First-principles data

AgIn5 (I4/mcm, No. 140), external pressure of 3 GPa by PBEsol (remark: doubtful) → density of states N(E) averaged over approximately EF ± 0.4 eV 0.350 states/eV per atom
Pt2Ni3TiAl6 (Amm2, No. 38) by LDA (remark: doubtful: the average over energy may be far from the value at the Fermi level itself, and can even change the other way) → density of states N(E) averaged over approximately EF ± 0.4 eV 0.477 states/eV per atom
Mo4SnS6Se4 (P3m1), at 0.5 GPa by r²SCAN-L → density of states N(E) averaged over approximately EF ± 0.4 eV 0.496 states/eV per atom
Zr3As4 (I-43d), -1.6% uniaxial strain along [001] by MS-PBEl → density of states N(E) averaged over approximately EF ± 0.4 eV 0.247 states/eV per atom
Ga3B4N4P3 (R3m), on the lattice of Al3B4N4P3 by vdW-DF-cx → density of states N(E) averaged over approximately EF ± 0.4 eV 0.101 states/eV per atom
LaCe2Sn3Bi6 (C2/m, No. 12) by HISS → density of states N(E) averaged over approximately EF ± 0.4 eV 0.700 states/eV per atom
InSbTe2 (P4/mmm) by PBEsol (remark: doubtful: the average over energy may be far from the value at the Fermi level itself, and can even change the other way) → density of states N(E) averaged over approximately EF ± 0.4 eV 0.393 states/eV per atom
VPt3Se4Te4 (P3m1, No. 156), FM spin arrangement by v2-sregTM → density of states N(E) averaged over approximately EF ± 0.4 eV 0.421 states/eV per atom, spin polarization around the Fermi energy 39.03 %, maximum atom-resolved spin moment 1.582 μB
In7Ge5 (Pmm2, No. 25) by r2SCAN → density of states N(E) averaged over approximately EF ± 0.4 eV 0.401 states/eV per atom
Nb3Si5C8 (P3m1), at 4 GPa by TASK → density of states N(E) averaged over approximately EF ± 0.4 eV 0.302 states/eV per atom
Zr2TiPd2Si3 (Cmc21) by r2SCAN → density of states N(E) averaged over approximately EF ± 0.4 eV 0.461 states/eV per atom
CrPt6Au (P4/mmm, No. 123), FM spin arrangement by mBEEF → density of states N(E) averaged over approximately EF ± 0.4 eV 1.038 states/eV per atom, spin polarization around the Fermi energy 24.86 %, maximum atom-resolved spin moment 2.982 μB
TiWCo5IrAl4 (Pmmm, No. 47) by r2SCAN → density of states N(E) averaged over approximately EF ± 0.4 eV 0.326 states/eV per atom, spin polarization around the Fermi energy 52.16 %, maximum atom-resolved spin moment 1.177 μB
HfAuMn (I4mm, No. 107), in the HfPdMn lattice by LDA → density of states N(E) averaged over approximately EF ± 0.4 eV 0.962 states/eV per atom, maximum atom-resolved spin moment 2.694 μB
Ru2CuAl6 (C2/m, No. 12), Immm ordered phase by r²SCAN+SOC → density of states N(E) averaged over approximately EF ± 0.4 eV 0.454 states/eV per atom
Ti5B6 (Cmmm, No. 65) by r2SCAN → density of states N(E) averaged over approximately EF ± 0.4 eV 0.429 states/eV per atom